Simulation summary

PdNiZnIn (space group F-43m) was studied in PBEsol, where its density of states within about 0.2 eV of the Fermi level equals 0.467 states/eV per atom and its mean Fermi velocity equals 7.420 10⁵ m/s. Within PET-OMat-S (machine-learned potential), a vanadium atom occupying a W lattice site in Nb5WC3 (space group P3m1) (1 in 4) is found to have a substitution energy of -0.51 eV. Within AM05, Ba2CoNaN (space group P4/mmm) is found to have a density of states within about 0.4 eV of the Fermi level of 0.598 states/eV per atom. Within TM, VSnO2 (space group R-3m) is found to have a density of states within about 0.4 eV of the Fermi level of 0.511 states/eV per atom, a spin polarisation near the Fermi level of 74.44 % and a largest spin moment on one atom of 1.766 μB.